| Crystal | System | Functional | Remark | Result |
|---|---|---|---|---|
| N on O's site near the interface of amorphous Al2O3 on amorphous InGaZnO4 | 5.2 Å into the amorphous Al2O3 from interface 2, at a site bonded to 3 Al, Fermi level at the VBM of amorphous InGaZnO4, against N2 molecules and O2 molecules | HSE | one site in one model; includes a wider rearrangement of the stack; not converged with the cell's size; an unsure charge correction; not checked against measurements | formation energy (charge +5) -4.87 eV; formation energy (charge +3) -0.49 eV |
| Hf_Si in the vicinity of the HfO2/Si(001) interface | 1.3 Å into the Si from interface 2, the lower (001) face of Si against HfO2, at a site bonded to 4 Si, Fermi level at the VBM of Si, against hcp Hf and Si | r²SCAN | one site in one model; includes a wider rearrangement of the stack; its depth differs with its charge; not checked against measurements | formation energy (charge +1) 1.95 eV |
| CH3CHI adsorbed on Ru(0001) precovered with 2.9 tmm per nm² | 1.02 nm² cell, tmm: trimethylenemethane | rev-vdW-DF2 | this method missed its lab check on clean surfaces | formation energy (against CH4(g), HI(g) and H2(g)) 1.63 eV; change in adsorption energy from the clean surface (positive if weaker) -0.26 eV |
| oxygen interstitial (O_i) in a-In-Ga-Zn-O with In:Ga:Zn = 1:1:2 | at a site where it rests at charge 0 as a peroxide ion, with O bonded to In at 2.17 Å, Zn at 2.25 Å, In at 2.31 Å, and O bonded to Zn at 1.95 Å, In at 2.12 Å, Fermi level at the conduction band minimum, against ½O2 | HSE | a learned potential made the glass; not checked against measurements, and a related check on crystals missed; a single hole may be bound too weakly; one site in one model | formation energy (charge -1) 0.15 eV |
| SiH2OC(CF3)(CHC(CF3)(O)) adsorbed on Ir(100) | - | rev-vdW-DF2 | this method missed its lab check | formation energy (against H2O(g), CH4(g), SiH4(g), HF(g) and H2(g)) 6.10 eV |
| oxygen vacancy (V_O) close to the interface between amorphous HfO2 and amorphous In2O3 | depth 3.7 Å from interface 1 into amorphous In2O3, site bonded to 3 In, E_F at VBM(a-In2O3), relative to gas-phase O2 molecules | HISS | one site in one model; a lower structure may be missing; not checked against measurements | formation energy (charge +2) -1.97 eV |
| Si on Al's site near the interface of Al2O3 on Si(001) | 1.6 Å into the amorphous Al2O3 from interface 2, the lower (001) face of Si against Al2O3, at a site bonded to 4 O, Fermi level at the VBM of Si, against Si and fcc Al | r²SCAN | one site in one model; not checked against measurements | formation energy (charge +1) 0.75 eV; formation energy (charge -1) 3.28 eV |
| fluorine interstitial (F_i) in a-In-Ga-Zn-O with In:Ga:Zn = 2:3:1 | site where it relaxes to a fluoride ion in the -1 charge state, F coordinated to Ga (1.96 Å) and Zn (2.04 Å), Fermi level at the CBM, relative to ½F2 | HSE | a learned potential made the glass; not checked against measurements; one site in one model; includes a lasting rearrangement of the glass | formation energy (charge -1) -2.68 eV |
| CH3CCHCCH2 adsorbed on Al-terminated Ni2Al3(10-11) | - | RPBE//rev-vdW-DF2 | the same calculation in rev-vdW-DF2 missed its lab check | formation energy (against CH4(g) and H2(g)) 5.62 eV |
| interstitial O near the interface of amorphous Al2O3 on amorphous In3GaZn2O8 | 1.5 Å into the amorphous Al2O3 from interface 2, bonded to 2 O at charge +2, bonded to 2 Al + 1 Ga at charge -2, Fermi level at the VBM of amorphous In3GaZn2O8, against O2 molecules | HISS | one site in one model; its depth differs with its charge; not checked against measurements | formation energy (charge +1) -0.42 eV |
| Ni(CO)2 adsorbate on Si-terminated NiSi2(111) bearing 15.6 Ni atoms nm⁻² | simulation cell of 1.15 nm² in the surface plane | RPBE//rev-vdW-DF2 | the same calculation in rev-vdW-DF2 missed its lab check on clean surfaces | formation energy (against Ni(s), CH4(g), H2O(g) and H2(g)) 3.02 eV; change in adsorption energy from the clean surface (positive if weaker) -0.39 eV |
| an O vacancy near the interface of amorphous Al2O3 on bixbyite In2O3(001) | 4.8 Å into the bixbyite In2O3 from interface 2, at a site bonded to 4 In, Fermi level at the VBM of bixbyite In2O3, against O2 molecules | HISS | one site in one model; not converged with the cell's size; not checked against measurements | formation energy (charge +2) -1.78 eV; formation energy (charge +1) 1.27 eV |